Calculations on c-Zr₃N₄ with HSE06 yield a unit-cell edge length a of 6.737 Å, a density of 7.163 g/cm3, an average nearest-neighbor distance of 2.211 Å, a shortest N–neighbor distance in the first coordination shell of 2.211 Å and a longest N bond length in the first coordination shell of 2.633 Å. In experiments on it, a = 6.74 Å (cubic (c-Zr3N4)) and the density is 7.15 g/cm³ (cubic (c-Zr3N4)).

Calculations on SnGeBi₂Te₅ (space group R3m) (+2.4% [1-100] uniaxial strain) with r2SCAN+rVV10 yield an average Poisson strain of -0.739 %.